First-principles data

ordered WS$_{1.2}$Se$_{0.8}$ [No. 8]
functional: PET-OMAD-S+D3(BJ) (machine-learned potential)
lowest ω$_{opt}$(Γ) (< 0 if imaginary): 55.78 1/cm